compound, symmetry, system, functional, remark, result, experiment
LaAgMg5, #123, -, WC, -, volume per atom 25.1 Å³/atom, -
Ba3PbSn2O9, #164, -, optB86b-vdW, doubtful: it includes the strain energy of another functional's geometry, formation energy -2.28 eV per atom, -
GaBiSe4, #65, -, HSE06, doubtful: it relaxed to a cell whose proportions differ from the given one's by over 8%, volume per atom 26.7 Å³/atom, -
YPd2Zn, Fm-3m, -, r2SCAN, -, ρ 8.607 g/cm^3; mean NN distance 2.844 Å; lattice parameter a 6.568 Å; mean bond length between the Zn site and its 8 nearest neighbours 2.844 Å, -
Au7Ga, #225, -, PBEsol, -, formation energy -0.05 eV per atom, -
La2S2Po, C2/m, -, LDA, -, volume per atom 29.6 Å³/atom, -
Cs2LiInF6, #164, -, r2SCAN, -, lowest q = 0 optical phonon frequency ν_opt (minus sign if imaginary) 44.21 cm⁻¹, -
Rb2Ca2SbBi, P4mm, -, PBEsol, -, bulk elastic modulus 18 GPa, -
MgZn2SeTe2, #156, +3.6% uniaxial strain parallel to [0001], r2SCAN, -, lattice parameter a 4.250 Å; c 10.95 Å; ρ 4.742 g/cm^3; mean NN distance 2.622 Å; smallest first-neighbour distance of tellurium 2.641 Å; largest Te–ligand distance in the first coordination shell 2.734 Å, -
Zr3PbO8, #21, -, PBEsol, -, "Hill shear modulus 29.93 GPa; Young's modulus E in the Hill approximation 84.61 GPa; highest Γ-point phonon frequency of the simulation cell 744.9 cm⁻¹; E_mix (ref. PbO2 and ZrO2, both I41/amd) 18.16 meV per atom; νH 0.414; longitudinal sound speed in the polycrystalline material 5.954 km s⁻¹", -
Mo6RhCu, #200, -, HISS, -, density of states N(E) averaged over approximately EF ± 0.2 eV 0.835 states/eV per atom, -
BiGaSeO6, #149, lattice parameters set to BiGaTeO6 values, RS-DDH, -, calculated energy gap 3.11 eV, -
RhAuCu4, #216, -, PBEsol, -, lowest q = 0 optical phonon frequency ν_opt (minus sign if imaginary) 64.36 cm⁻¹; dimensionless electron–phonon coupling λel-ph 0.215; average distance an electron travels between collisions at 300 K 15.10 nm, -
Sr3Fe2PbO9, #164, -, r2SCAN, -, magnetic moment 0.53 μB per atom, -
Cs3CuF6, #2, under 6 GPa pressure, r2SCAN+D3(BJ)-ATM, -, magnetic moment 0.20 μB per atom, -
Si6GeCSn4, #5, +2.4% (001) biaxial strain, r2SCAN, -, lowest q = 0 optical phonon frequency ν_opt (minus sign if imaginary) 72.77 cm⁻¹, -
Ti2NbIn, #123, -, PBEsol, -, bulk elastic modulus 121 GPa, -
Ba2Sr2Cu, #123, -, r2SCAN, -, resistivity ρ at 300 K 52.9 μΩ-cm, -
InBiS3, #12, -, r2SCAN+D3(BJ), -, mean bond length between the Bi site and its 5 nearest neighbours 2.791 Å, -
Sn4SSe3, R-3m, -3.6% uniaxial strain along [1-100], PET-OMAD-S (machine-learned potential), -, lowest q = 0 optical phonon frequency ν_opt (minus sign if imaginary) 20.68 cm⁻¹, -
Cd3ZnSe4, #160, under 2 GPa pressure, r2SCAN, without LO-TO splitting, ω_max(Γ) 232 cm⁻¹, -
Zr4S5Te3, #156, -, r2SCAN+D3(BJ), -, density of states N(E) averaged over approximately EF ± 0.4 eV 0.285 states/eV per atom; Hill shear modulus 18.90 GPa; Young's modulus E in the Hill approximation 47.47 GPa; elastic stiffness constant C11 104.9 GPa; elastic stiffness constant C12 23.53 GPa; elastic stiffness constant C13 10.77 GPa, -
Rb2AlF6, #164, -, WC, -, bulk elastic modulus 27 GPa, -
TiW2Nb3C3, #146, -, HSE06, -, density of states N(E) averaged over approximately EF ± 0.2 eV 0.338 states/eV per atom, -
Ag2In2SeTe3, #5, -, HSEsol, -, bulk elastic modulus 48 GPa, -
Na3CrH6, R-3, -, B3PW91, -, calculated energy gap 5.04 eV, -
Sc2MoN4, #70, -, MS-B86bl, -, volume per atom 13.1 Å³/atom, -
Mg3ZnSeTe3, R3m, -, PET-OMAD-S (machine-learned potential), -, Hill shear modulus 12.82 GPa; Young's modulus E in the Hill approximation 34.74 GPa; elastic stiffness constant C11 61.14 GPa; elastic stiffness constant C12 30.99 GPa; elastic stiffness constant C13 27.74 GPa; elastic stiffness constant C33 64.71 GPa, -
SiC, #65, under 2 GPa pressure, vdW-DF3-opt2, -, calculated energy gap 0.00 eV, "SiC (6H, P63mc) at ambient pressure: band gap 3.02 eV (indirect)"
ferroelectric LiNbO3, R3c, +0.5% biaxial strain in the (0001) plane, r2SCAN+rVV10, -, strain energy 0.386 meV per atom; average of the two in-plane principal stresses (tension taken as positive) 1.173 GPa, -
PbZnSSe, #186, -, PET-MAD-S 1.6 (machine-learned potential), -, formation energy -0.64 eV per atom, -
In3AlAsSb3, #156, lattice parameters set to Ga3AlAsSb3 values, HSE06, -, calculated energy gap 0.37 eV, -